DFT results

## BiHgO3 [R-3c], (01-14) surface
r2SCAN results
E<sub>surf</sub>: 0.39 J m⁻²

## YRh2 [P63/mmc], (11-20) surface
r2SCAN+rVV10 results
electron work function: 4.04 eV

## HfO₆RhSr₂ [C2/m, monoclinic]
r2SCAN results
maximum atomic magnetic moment μ<sub>max</sub>: 0.50 μB
magnetic polarization J: 0.09 T
modulus of the electron spin polarization P(E<sub>F</sub>): 100 %
min(E<sub>non</sub>-FM) − E<sub>FM</sub>: 34 meV per magnetic atom

## Cu2HfIn [Fm-3m], (111) surface
r2SCAN results
E<sub>surf</sub>: 1.69 J m⁻²

## Ge<sub>2</sub>SeS [P2<sub>1</sub>/m]
r2SCAN results
rigidity modulus: 17 GPa
modulus of elasticity in tension: 41 GPa

## Ba<sub>3</sub>Sn<sub>2</sub> [P4/mbm], (111) slab
r2SCAN+rVV10 results
electron work function: 2.54 eV

## PbTi<sub>2</sub>O<sub>6</sub> [C2/m]
r2SCAN+U results
rigidity modulus: 66 GPa
modulus of elasticity in tension: 173 GPa

## MgCdSe<sub>2</sub> [P-4m2], cadmium-site sodium (Na<sub>Cd</sub>)
the study of a defect (r2SCAN+rVV10, against HSE06's band edges, with one trapped carrier's self-interaction removed) results
defect formation energy at mid-gap under the most favorable growth conditions: 0.65 eV

## Ho<sub>5</sub>PdSb<sub>2</sub> [Pnma]
r2SCAN+rVV10 results
elongation of the Wulff polyhedron: 1.05
degree of flatness of the equilibrium particle shape: 1.084
area fraction of the dominant facet family in the Wulff shape: 19 %
Wulff-averaged surface energy: 1.22 J m⁻²
formation energy of a 5-nanometer particle: -0.734 eV atom⁻¹
Wulff shape sphericity Ψ: 0.96

## Na<sub>2</sub>Sb<sub>3</sub>Te<sub>6</sub> [C2/m]
r2SCAN+rVV10 results
formation energy from the elements: -0.38 eV atom⁻¹

## Sc<sub>2</sub>Ti<sub>2</sub>O<sub>7</sub> [C2/m], neutral oxygen-site vacancy (V<sub>O</sub>)
r2SCANh results
change in net spin moment caused by a single vacancy: 0.00 μB

## Sr<sub>16</sub>V<sub>7</sub>MoO<sub>32</sub> [P-1]
r2SCAN+U results
total magnetic moment per atom: 0.00 Bohr magnetons per atom

## Zr<sub>3</sub>GaC<sub>2</sub> [P6<sub>3</sub>/mmc], (20-21) slab
r2SCAN results
E<sub>surf</sub>: 2.01 J m⁻²

## Ac<sub>5</sub>Ir<sub>2</sub>O<sub>12</sub> [C2/m]
r2SCAN results
K<sub>0</sub>: 129 GPa

## Zr<sub>3</sub>InN [Cmcm], (001) slab
r2SCAN results
E<sub>surf</sub>: 1.80 J m⁻²

## Pd3Cd [I4/mmm], (112) surface
r2SCAN results
electron work function: 4.81 eV

## half-Heusler HfNiSn [F-43m], (210) surface, no spin
r2SCAN+rVV10 results
E<sub>surf</sub>: 2.46 J m⁻²

## wurtz-stannite Ag2HgGeS4 [Pmn21]
HSE06 results
calculated direct band gap: 1.35 eV
calculated electronic band gap E<sub>g</sub> with SOC included: 1.34 eV
mass per unit volume: 5.48 g/cm³
energy above the lowest-energy combination of other phases: -12 meV per atom
measured: Ag2HgGeS4 (orthorhombic): density = 5.629 g/cm³ (calculated from X-ray cell)

## Mn3Fe3Cu2 [Pmmm]
r2SCAN results
formation energy from the elements: 0.11 eV atom⁻¹

## NaLi<sub>3</sub>GeO<sub>4</sub> [I4/m], (110) slab
r2SCAN results
E<sub>surf</sub>: 0.72 J m⁻²

## In2TeSe4 [I4/m]
an optimally tuned hybrid (PBE-based, with a spin-orbit correction) results
calculated energy difference ΔE<sub>g</sub> between the smallest direct and fundamental band gaps using the optimally tuned (OT) hybrid: 0.09 eV

## Hf<sub>4</sub>FeBi<sub>2</sub> [I4/mcm], (110) slab
r2SCAN results
electron work function: 4.66 eV

## RbYCdS3 [Cmcm]
HSE06 results
calculated bandgap energy: 3.70 eV

## TaPt8 [I4/mmm]
r2SCAN results
rigidity modulus: 89 GPa
modulus of elasticity in tension: 241 GPa